Within r2SCAN, the F-for-O substitution in amorphous In-Zn oxide with 2 In to every 1 Zn (averaged over sites) (remark: a learned potential made the glass; not checked against measurements; a lower hop is often missed; one hop doesn't show how mobile it is; the sites that gave a value needn't be typical) is found to have a lowest single-hop barrier (charge +1, F moves to another place) of 1.26 eV.